Q: What does r²SCAN+U give for Y4NiMn3O12 (yttrium nickel manganese oxide) (No. 2)?
A: The energy of formation is -2.95 eV per atom.

Task: estimate the r2SCAN result for LiNbO3-type ZnGeO3 (R3c).
Answer: volume 9.5 Å³ per atom

Task: estimate the r2SCAN result for an interstitial Si atom (Si_i) in WC-type NbN (No. 187).
Answer: binding energy of one added Si atom -8.57 eV, volume that one added Si atom takes up 14.8 Å³ and change of the cell's net moment with one Si atom added 0.00 μB

Q: What does r²SCAN+rVV10 give for the (110) surface of InAl4Sb5 (Imm2)?
A: The surface energy is 0.84 J/m².